Calculations on Si on Zr's site next to Sr on Zr's site in monoclinic ZrO2 in P21/c (charge -1, spin 1/2, about C1 symmetry, nucleus: O with 1 O at 2.11 Å and 3 Zr at 2.17 to 2.27 Å, with the most spin) with DFT-HSE06 (remark: this charge is never the stable one) yield a ¹⁷O HFC principal value Aii (lowest in magnitude) of 35.1 MHz, a principal component of A(¹⁷O) with the second-largest magnitude of 36.8 MHz, a ¹⁷O A-tensor eigenvalue of largest magnitude of -281 MHz and an A_iso^core(¹⁷O) of 91.0 MHz.
Calculations on the reaction Si(SiH3)F2-SiH3 + OH⁻ (Si-Si cleavage, aqueous, Si cluster model) (2 extra explicit H2O, [etchant] = 1 M, associative pathway) with ωB97M-V/C-PCM//B3LYP-D4 (remark: this method missed its lab check; no saddle was found, so a constrained structure stands in for it; in ωB97M-V/SMD it lies below a neighboring minimum, so is no barrier from that side) yield a relative Gibbs energy of TS1 (Si-O formation, 25 °C, separated reactants taken as zero) of 38.6 kJ mol⁻¹.
Calculations on an O atom (neighbours Zn at 1.95 Å (which has 4 O), In at 2.08 Å (5 O), In at 2.08 Å (5 O); 3.44 Å from the defect) at an O vacancy with one H 3.2 Å away (charge 0; as H on metal; the missing O was bonded to 3 In and 1 Ga; the metals nearest to the vacant site are In at 1.9 Å, Zn at 2.1 Å, In at 2.3 Å, Ga at 3.0 Å and Ga at 3.5 Å) in InGaZnO4 (amorphous, low density, 5.53 g/cm³) with DFT-r2SCAN (remark: a learned potential made the glass; this form is never the stable one in HSE06) yield a s-orbital spin population in the atom's PAW sphere of 0.006 electrons and a spin-up minus spin-down p occupancy of the atom's PAW sphere of 0.052 electrons.
Calculations on the Cu interstitial in galena (PbS) in Fm-3m with DD-RSH-CAM (remark: a lower state may be missing; this method missed its lab check) yield a most positive thermodynamically stable charge state of 1 e and a minimum stable charge q_min of 0.00 e.
With r²SCAN+rVV10, we obtain for the ligand transfer Cl* + Hacnac → acnac* + HCl (acnac = 4-iminopent-2-en-2-olate), which hands acnac to a top Cu atom (originally bonded to 3 Cl) on (110)-oriented CuCl surface (1.60 nm² surface cell) (remark: the product has a lower form; the whole slab distorted, so it may not be the real surface) a zero-point energy correction to the reaction energy, from separated reactants to separated products of -0.14 eV.
With PW6B95-D3(BJ)//ωB97X-D3(BJ), we obtain for the vapor-phase conversion of SiH(CH3)3 and NH2 into Si(CH3)3 and NH3 by an abstraction mechanism an enthalpy change from reactants to products at 298 K of -55.4 kJ mol⁻¹.
Calculations on the P21/c monoclinic phase of HfO2 with Mg dopants on 6.25% of cation sites and Mo co-dopants on 6.25% (zero stress, one Hf28Mg2Mo2O64 special quasirandom structure (SQS)) with DFT-HSE06 (remark: not checked against measurements) yield a calculated energy band gap (counting any defect levels) of 3.2 eV.
With r²SCAN on HSE06 geometries, we obtain for a Mo substitutional on In next to an Al substitutional on In in bixbyite In2O3 (charge +1, spin 1, on the In site with 6 O at a mean 2.18 Å and the In site with 6 O at a mean 2.19 Å, about C1 symmetry, nucleus: In with 6 O at 2.12 to 2.26 Å, 3.3 Å from the atom with the most spin) an e²Qq/h of ¹¹⁵In of 137 MHz and a Voronoi spin population of the atom of 0.011 electrons.
Calculations on an O atom (bonded to 2 Ga and 1 Zn; 3.58 Å from the defect) at interstitial H (charge +1; as a hydroxyl; nearest metals Ga at 2.3 Å, Zn at 2.6 Å, Zn at 2.6 Å, Ga at 3.0 Å and Zn at 3.3 Å) in amorphous oxide of Ga and Zn in the atomic ratio 2:1 with DFT-r2SCAN (remark: not checked against measurements; a learned potential made the glass; without the cell's charged background, about 0.2 eV higher per unit of positive charge; with the core hole its sign may differ) yield an initial-state oxygen 1s core-electron binding energy minus its mean value in the film without defects of -0.21 eV and a change in the atom's initial-state O 1s binding energy on introducing the defect of 0.03 eV.
Calculations on the reaction O-H* + Ta(NtBu)(NEt2)3 → O-Ta(NtBu)(NEt2)2* + HNEt2 (first ligand exchange) on hydroxylated α-Al2O3(0001), with 15.3 bridging OH per nm² (1.37 nm² cell) with r²SCAN+rVV10 (remark: not checked against measurements; includes a rearrangement after desorption) yield a desorption energy of the gaseous product of -0.60 eV.
With HSE06 on r²SCAN geometries, we obtain for Ni_i at the Ga-terminated core of the 90° Shockley partial in cubic GaAs in F-43m (Burgers vector 1/6⟨112⟩, line along ⟨110⟩, glide plane (111), core structure: glide set, with the double-period reconstruction, one defect per 16.0 Å of line) (remark: the same calculation in r2SCAN missed its lab check in Si; includes the potential of a charged line, which depends on the cell) a binding energy to the dislocation (positive = attractive) for a mid-gap Fermi level, charge state +1 at the core and 0 in the bulk of 1.11 eV and a defect–dislocation interaction energy at defect charge q = +1, with attraction counted as positive of 1.19 eV.
Calculations on a Zn atom (bonded to 4 O; 2.34 Å from the defect) at interstitial H (charge +1; as a hydroxyl; nearest metals Zn at 2.3 Å, Zn at 2.3 Å, In at 2.5 Å, In at 2.6 Å and In at 2.7 Å) in amorphous oxide of In and Zn in the atomic ratio 5:1 with HSE06 on r²SCAN geometries (remark: such values missed their lab check; a learned potential made the glass) yield a ⁶⁷Zn NQCC (C_Q) of 17.2 MHz.
Calculations on gaseous TeH(NCO) (name: hydrido(isocyanato)tellurium) with binary-encounter-Bethe (BEB) theory on G0W0 levels//ωB97X-D3(BJ) (remark: not checked against measurements) yield a σ_ion (total, electron impact, 10 eV) of 0.294 Å², a σ_ion (total, electron impact, 12 eV) of 0.831 Å², a σ_ion (total, electron impact, 15 eV) of 1.99 Å², a σ_ion (total, electron impact, 20 eV) of 4.11 Å², a σ_ion (total, electron impact, 30 eV) of 7.13 Å² and a σ_ion (total, electron impact, 50 eV) of 9.50 Å².
Calculations on the surface reaction Si3H8_ad → SiH3SiHSiH3_ad + H_ad on Si-terminated MoSi2(112) (tetragonal phase) in the presence of 6.5 coadsorbed Br per nm² (surface cell area 1.24 nm²) with harmonic transition-state theory on optB88-vdW//rev-vdW-DF2 (remark: the same calculation in rev-vdW-DF2 missed its lab check on clean surfaces' barriers; the layer has a lower arrangement that the search missed; the surface itself rearranges; the layer rearranges into a higher form than its reference, and a lower one may exist) yield a common logarithm of the reaction probability per surface collision from the gas phase at 300 °C, layer blocking not included of -11.1.
Calculations on S on Si's site next to interstitial Ni in diamond cubic Si in Fd-3m (charge +1, spin 1/2, about C1 symmetry, nucleus: Si with 1 Ni at 2.28 Å and 3 Si at 2.31 to 2.34 Å, 2.28 Å from the atom with the most spin) with DFT-HSE06 (remark: the isotropic part lacks core polarization) yield a weakest principal silicon-29 hyperfine coupling of -15.7 MHz, a ²⁹Si hyperfine parameter A2 (principal values ordered by magnitude) of -15.9 MHz and a largest-magnitude principal component of A(²⁹Si) of -80.9 MHz.
Calculations on a Co atom (bonded to 4 C, and to 3 Cu of the surface; one of 2 alike) of intact adsorbed dicobalt hexacarbonyl tert-butylacetylene on bare Cu(111) (coverage 0.67 per nm²) with RPBE ΔSCF on r²SCAN+rVV10 geometries (remark: its lab check passed, but had no case like this; partly dissociated, with a bond stretched by over 18%; its calibration, in a metal, may not carry over; less sure for a transition metal in a compound) yield a Co 2p3/2 core-level binding energy (CLBE, Fermi-level reference, aligned to one measured peak) of 779.42 eV.
Calculations on PFO(ads) → PF(ads) + O(ads) on the Pt(111) surface with RPBE//rev-vdW-DF2 yield an activation energy from the adsorbed reactant of 2.07 eV.
Calculations on an interstitial metal atom, Ag, in organosilicate low-k dielectric (SiCOH) with [CH3]/[Si] = 2/3 (charge 0 e, most stable site in each amorphous cell, cell-averaged) with DFT-r2SCAN (remark: this method missed its lab check; the glass is a bond-switching model) yield a shortest interatomic distance from Ag of 2.80 Å.
Calculations on Si-doped wurtzite ZnO with Si on 2.08% of cation sites and charge-compensating vacancies on 2.08% of cation sites (stress-free, single Zn46SiO48 special quasirandom structure, lowest-barrier path found without constraints for polarization reversal in 48 formula units) with DFT-r2SCAN (remark: not checked against measurements) yield a polarization reversal barrier of 54.4 meV per formula unit.
Calculations on the gas-phase ligand exchange BBr3 + Al(N(CH3)2)3 → BBr2N(CH3)2 + Al(N(CH3)2)2Br with ωB97M-V//ωB97X-D3(BJ) (remark: not checked against measurements) yield an enthalpy change from reactants to products at 298 K of -163.3 kJ mol⁻¹, a Gibbs free energy of reaction at 100 °C and 1 bar of -170.1 kJ mol⁻¹, a Gibbs free energy of reaction at 200 °C and 1 bar of -171.8 kJ mol⁻¹, a Gibbs free energy of reaction at 300 °C and 1 bar of -173.4 kJ mol⁻¹ and a Gibbs free energy of reaction at 400 °C and 1 bar of -175.0 kJ mol⁻¹.
With r²SCAN with HSE06 band edges, we obtain for a vanadium substitutional on Li in ferroelectric LiNbO3 (μi = μi(pure element) for every species) (remark: not checked against measurements) a formation energy for EF in the middle of the band gap of -2.43 eV and a defect charge state q (EF at midgap) of 3 e.
With binary-encounter-Bethe (BEB) theory on G0W0 levels//ωB97X-D3(BJ), we obtain for gaseous WF5(SMe) (name: pentafluoro(methanethiolato)tungsten) (remark: not checked against measurements) a kiz (Maxwellian, Te = 2 eV) of 1.6e-16 m³/s, a kiz (Maxwellian, Te = 3 eV) of 1.6e-15 m³/s, a kiz (Maxwellian, Te = 5 eV) of 1.3e-14 m³/s and a kiz (Maxwellian, Te = 10 eV) of 8.5e-14 m³/s.
With LC-ωPBE-D3(BJ)/SMD//B3LYP-D4, we obtain for Al–N bond cleavage in AlF2(H2O)-NHAl(OH)2(H2O) (a cluster model of AlN) by H3PO4 in aqueous solution (extra explicit waters: 3, etchant: 1 M, path: new group binds to the metal first) (remark: this method missed its lab check; the change with temperature is unreliable; rough, as its top isn't a saddle; the metal has fewer neighbors than in many solids, so may react far more easily than its film; the metal may hold too few waters; ωB97M-V's barriers on metals are below measured ones; forms with a further bridge, which can be much lower, were left out) a log10 of the per-bond transition state theory rate in s⁻¹ at 80 °C in 1 M etchant of 4.3 and a log10 of the per-bond transition state theory rate in s⁻¹ at 160 °C in 1 M etchant of 6.2.
With r²SCAN (VASP), we obtain for ruthenium on a scandium site at an antiphase domain boundary lying on (111) in cubic Al3Sc in Pm-3m (displacement vector 1/2[1-10], relative to its bulk site) (remark: not checked against measurements; the reference site may not be converged; a lower structure may be missing) an E_seg (1.2 Å from the fault midplane, coordinated by 11 Al + 1 Sc) of -1.000 eV, a relative energy of the site adjacent to 12 aluminum atoms at a distance of 3.5 Å from the middle of the fault of -0.107 eV, a relative energy of the site adjacent to 12 aluminum atoms at a distance of 5.9 Å from the middle of the fault of 0.034 eV and a relative energy of the site adjacent to 12 aluminum atoms at a distance of 8.3 Å from the middle of the fault of -0.129 eV.
With r²SCAN+rVV10//rev-vdW-DF2, we obtain for the reaction Ru(Me-amd)2(CO)2* → Ru(Me-amd)2(CO)* + CO* on Ru(0001) precovered with 13.2 Al per nm² (1.59 nm² cell, Me-amd: N,N'-dimethylacetamidinate) (remark: the same calculation in rev-vdW-DF2 missed its lab check on clean surfaces' barriers; the surface itself rearranges; the search may have missed a lower arrangement of the layer; the clean surface was searched harder than the layer; it binds differently on the clean surface) a coverage-induced shift of the transition-state energy from its clean-surface value, both relative to the gas phase of 4.09 eV.
With r²SCAN on r²SCAN+rVV10 geometries, we obtain for a surface Al atom (bonded to 3 N, and to Cl of the adsorbate; 0.1 Å above the adsorbate-free surface's top heavy atom) beside reacted Cl2 (split into Cl (on Al) and Cl (on N)) on clean (10-10) surface of AlN (areal coverage of 1.08 per square nanometer) (remark: other products may be lower) a Bader charge on Al in the ground state of 2.40 e and a final-state Bader charge of Al, including the core-hole charge of 2.65 e.
Calculations on the reaction of adsorbed BH3 with adsorbed Cl to give adsorbed BH2 and adsorbed HCl on Ir(111) pre-covered with 7.8 Cl atoms per nm² (surface cell area 1.03 nm²) with harmonic transition-state theory on RPBE//rev-vdW-DF2 (remark: the layer rearranges into a higher form than its reference, and a lower one may exist; the search may have missed a lower arrangement of the layer; further bonds break past the saddle) yield a log10 of the forward rate constant in site⁻¹ s⁻¹ at 200 °C and unit coverages of 3.7, a log10 of the forward rate constant in site⁻¹ s⁻¹ at 300 °C and unit coverages of 5.4 and a log10 of the forward rate constant in site⁻¹ s⁻¹ at 400 °C and unit coverages of 6.5.
Calculations on interstitial O in MgZn7Se8 in F-43m (an ordered alloy) with DFT-r2SCAN yield a minimum O–Se interatomic distance in charge state 0 of 1.84 Å and a minimum O–Mg interatomic distance in charge state -2 of 1.96 Å.
With DFT-HSE06, we obtain for Ge on La's site next to Zr on La's site in hexagonal La2O3 in P-3m1 (in its lowest form at each charge) (remark: not checked against measurements) a change in defect formation energy at -1.5% volumetric strain under hydrostatic deformation, charge state +2, Fermi level at the VBM of -53 meV, a change in defect formation energy at +1.5% volumetric strain under hydrostatic deformation, charge state +2, Fermi level at the VBM of 24 meV, an E_form(ε_biax = -2%) − E_form(ε_biax = 0), (001) plane, q = +2, EF = EV of -718 meV, an E_form(ε_biax = +2%) − E_form(ε_biax = 0), (001) plane, q = +2, EF = EV of 679 meV, a ΔE_form (-1% strain, uniaxial stress ∥ [100], q = +2, EF at VBM, most stable orientation) of 3 meV and a ΔE_form (+1% strain, uniaxial stress ∥ [100], q = +2, EF at VBM, most stable orientation) of 78 meV.
Calculations on an O atom (bonded to 2 In and 1 Ga; 3.01 Å from the defect) at an O vacancy (charge +2; the missing O was bonded to 2 Ga and 1 Zn; nearest metals Ga at 1.9 Å, Zn at 2.1 Å, Ga at 2.6 Å, Ga at 3.2 Å and Zn at 3.3 Å) in amorphous In-Ga-Zn oxide (In:Ga:Zn = 1:3:2) with DFT-r2SCAN (remark: such values missed their lab check; a learned potential made the glass) yield a nuclear quadrupole coupling constant C_Q of ¹⁷O of 4.02 MHz and a quadrupolar asymmetry of 0.56.
With r²SCAN-D4//ωB97X-D3(BJ), we obtain for the complex of WH(CH3)5 with BH2CH3 formed when W(CH3)6 and BH3 exchange ligands in the gas phase (in the singlet electronic state) (remark: not checked against measurements) an enthalpy relative to the separated reactants at 298 K of -154.6 kJ mol⁻¹.
Calculations on a Ga atom (bonded to 4 O; 3.75 Å from the defect) at an O vacancy holding one H (charge +1; as H on metal; the missing O was bonded to 2 In and 1 Ga; nearest metals In at 2.1 Å, In at 2.3 Å, Ga at 2.7 Å, Zn at 3.0 Å and Ga at 3.2 Å) in amorphous In-Ga-Zn-O (In:Ga:Zn = 2:1:3) with DFT-r2SCAN (remark: not checked against measurements; a learned potential made the glass; includes a lasting rearrangement of the glass; without the cell's charged background, about 0.2 eV higher per unit of positive charge; with the core hole its sign may differ) yield an initial-state gallium 1s core-electron binding energy minus its mean value in the film without defects of -0.14 eV and a change in the atom's initial-state Ga 1s binding energy on introducing the defect of 0.00 eV.